Crystal & Symmetry & System & Method & Result \\
\hline
HfTaPt10 intermetallic & C2/m, monoclinic & -3% biaxial strain in the (001) plane & DFT (r2SCAN) & maximum first-shell bond length around platinum 2.948 Å; strain perpendicular to the (001) plane 3.808 % \\
calcium platinum germanide (CaPtGe) & Imm2, orthorhombic & at 3 GPa & DFT (r2SCAN) & maximum first-shell bond length around platinum 2.541 Å; relative change in volume ΔV/V_0 -2.935 % \\
PtSBr2 & P21/m, monoclinic & -1% biaxial strain in the (100) plane & r2SCAN+rVV10 & maximum first-shell bond length around platinum 2.504 Å; strain perpendicular to the (100) plane 1.187 % \\
PtAu3 & C2/m & +1.2% biaxial strain in the (001) plane & DFT (r2SCAN) & maximum first-shell bond length around platinum 2.975 Å; strain perpendicular to the (001) plane -1.849 % \\
FePtNi10 intermetallic & C2/m, monoclinic & -1.6% uniaxial strain along [010] & DFT (r2SCAN) & maximum first-shell bond length around platinum 2.551 Å; avg. transverse strain ε_T 0.621 % \\
MoPt2-type WPt2 & - & at 12 GPa & DFT (r2SCAN) & maximum first-shell bond length around platinum 2.778 Å; relative change in volume ΔV/V_0 -3.447 % \\